* orthorhombic InSbO₄ (indium antimonate) [No. 63]: MACE-MPA-0 (machine-learned potential) formation energy from the elements -1.46 eV/atom
* IrAg5 [Cmmm]: vdW-DF-cx computed band-gap energy 0.00 eV